Calculated properties

1. Ta in place of Hf paired with N in place of O at the 180° domain wall on (010) in polar orthorhombic (Pca21) HfO2, sign change of the tetragonal order parameter at a locally Pbca wall, polar sheets in register, charge 0 defect at (x, y, z) = (0, 0, 0) and (0.25, -0.25, -0.25) of the nonpolar parent cell, 3-fold O site, one such defect every 53 Å² of wall: r2SCAN on r2SCAN+rVV10 geometries (remark: not checked against measurements) defect binding energy at the domain wall, where positive values favour binding -0.005 eV, magnitude of ΔE between the domains on either side of the wall 0.435 eV
2. Ti substituting for Hf at the 180° domain wall on (100) in ferroelectric orthorhombic (Pca2_1) HfO$_{2}$, tetragonal mode preserved across the wall, polar layers in registry, charge state 0, defect at (0, 0, 0) in the nonpolar parent cell, one defect per 51 Å² of wall: r2SCAN+rVV10 (remark: not checked against measurements; the fixed cell favours places midway through a step) defect binding energy at the domain wall, where positive values favour binding 0.123 eV
3. Si_Hf–V_O pair at the 180° domain wall lying in the (010) plane of the polar o-phase (Pca2₁) of Hf$_{0.5}$Zr$_{0.5}$O$_{2}$, DW with tetragonal motif retained and polar layers lined up, [001] layered cation order, net defect charge 0 e, frac. coords (0, 0, 0) and (0.25, -0.25, 0.25) in the nonpolar parent, O site (CN 3), 53 Å² of DW per defect: r2SCAN+rVV10 (remark: not checked against measurements; the defect partly reverses its neighbours; the wall slides freely from some places) defect binding energy at the domain wall, where positive values favour binding 0.765 eV
4. Ti substituting for Zr at the 180° domain wall on (010) in ferroelectric orthorhombic (Pca2_1) ZrO$_{2}$, tetragonal mode preserved across the wall, polar layers in registry, charge state 0, defect at (0, 0, 0) in the nonpolar parent cell, one defect per 54 Å² of wall: HSE06 on r2SCAN+rVV10 geometries (remark: not checked against measurements) defect binding energy at the domain wall, where positive values favour binding 0.222 eV, magnitude of ΔE between the domains on either side of the wall 0.003 eV
5. N substituting for O at the 180° domain wall on (010) in ferroelectric orthorhombic (Pca2_1) HfO$_{2}$, DW type: tetragonal pattern conserved with no polar-layer offset, charge: -1, defect position in nonpolar parent cell: (0.25, 0.25, 0.25), site: 4-fold O, DW area per defect: 53 Å²: HSE06 on r2SCAN+rVV10 geometries (remark: not checked against measurements; uncorrected for its images' field, which can attract the wall) defect binding energy at the domain wall, where positive values favour binding 0.004 eV, magnitude of ΔE between the domains on either side of the wall 0.002 eV
6. Sc substituting for Zr at the 180° domain wall on (010) in ferroelectric orthorhombic (Pca2_1) ZrO$_{2}$, tetragonal mode preserved across the wall, polar layers in registry, charge state -1, defect at (0, 0, 0) in the nonpolar parent cell, one defect per 54 Å² of wall: HSE06 on r2SCAN+rVV10 geometries (remark: not checked against measurements; the wall slides freely from some places; uncorrected for its images' field, which can attract the wall) defect binding energy at the domain wall, where positive values favour binding 0.003 eV
7. Si in place of Hf at the head-to-tail 90° domain wall on (011) in polar orthorhombic (Pca21) HfO2, a twin that exchanges b and c, by the operation (a,c,b), charge 0, defect at (0.5, 0.5, 0) of the non-polar parent's cell, one defect per 74 Å² of wall: HSE06 on r2SCAN+rVV10 geometries (remark: not checked against measurements; the wall slides freely from some places) defect binding energy at the domain wall, where positive values favour binding 1.000 eV
8. N substituting for O at the 180° domain wall on (100) in ferroelectric orthorhombic (Pca2_1) ZrO$_{2}$, with the tetragonal pattern reversed and the polar layers in register, charge -1, defect at (0.25, 0.75, 0.25) of the non-polar parent's cell, 3-fold O site, one defect per 51 Å² of wall: r2SCAN on r2SCAN+rVV10 geometries (remark: not checked against measurements; the wall slides freely from some places; uncorrected for its images' field, which can attract the wall) defect binding energy at the domain wall, where positive values favour binding 0.030 eV
9. Gd replacing Al at the 180° (21$\bar{3}$0) DW in wurtzite-phase AlN, IDB* wall with one kink per 2.5 unit cells, moving by kink propagation, q = 0, wall area per defect 82 Å²: r2SCAN+rVV10 (remark: not checked against measurements; a deeper place may be missing) defect binding energy at the domain wall, where positive values favour binding 0.058 eV
10. a vacancy of O at the 180° domain wall on (010) in polar orthorhombic (Pca21) Hf0.5Zr0.5O2, with the tetragonal pattern reversed and the polar layers in register, which is locally Pbca, cations ordered in planes that alternate along c, charge +1, defect at (0.25, 0.25, 0.25) of the non-polar parent's cell, 4-fold O site, one defect per 53 Å² of wall: r2SCAN on r2SCAN+rVV10 geometries (remark: not checked against measurements; uncorrected for its images' field, which can attract the wall) defect binding energy at the domain wall, where positive values favour binding -0.001 eV, magnitude of ΔE between the domains on either side of the wall 0.005 eV
11. Zr substituting for Hf at the 180° domain wall on (100) in ferroelectric orthorhombic (Pca2_1) HfO$_{2}$, tetragonal mode preserved across the wall, polar layers in registry, charge state 0, defect at (0.5, 0, 0.5) in the nonpolar parent cell, one defect per 51 Å² of wall: HSE06 on r2SCAN+rVV10 geometries (remark: not checked against measurements; the fixed cell favours places midway through a step) defect binding energy at the domain wall, where positive values favour binding 0.005 eV
12. a vacancy of O at the 180° domain wall on (21-30) in wurtzite ZnO, an IDB* with a kink every 2½ cells, whose step moves those kinks, charge +2, one defect per 89 Å² of wall: LDA on r2SCAN+rVV10 geometries (remark: not checked against measurements; uncorrected for its images' field, which can attract the wall) defect binding energy at the domain wall, where positive values favour binding 0.257 eV, magnitude of ΔE between the domains on either side of the wall 0.000 eV